{"compound": "4H-SiC", "system": "boron-for-carbon substitution, 4H host, defect with charge -1 and trigonal C3v symmetry", "method": "RPBE at r2SCAN's lattice", "mean B–Si distance (defect B to 4 Si neighbours) [Å]": 1.907}
{"compound": "Si", "system": "complex formed by substitutional boron and a lithium interstitial defect, trigonal C_3v center, charge q = 0", "method": "HSE06 at r2SCAN's lattice", "average distance between the defect B and its 4 neighbouring Si atoms in a supercell of 64 lattice sites sampled at a single k-point [Å]": 2.126, "d(Li–B) at the defect (64-atom host supercell, 1 k-point) [Å]": 2.207}